First-principles data

[r²SCAN] gallium mononitride, O interstitial defect (O_i), -2 charge state, C_3v configuration: interatomic distance d_O–Ga from the defect O, averaged over 3 adjacent Ga atoms = 1.895 angstrom, total magnetic moment (spin contribution) = 0 μB